First-principles data

Formula  Method  Remark  Binding energy of the free neutral atom to the sheet (positive if bound) [eV]
Si adatom defect in free-standing monolayer MoSi2N4  HSE06 hybrid DFT  not checked against measurements  0.51
an adatom of Ni on free-standing monolayer antimonene (buckled honeycomb)  HSE06 hybrid DFT  not checked against measurements  2.64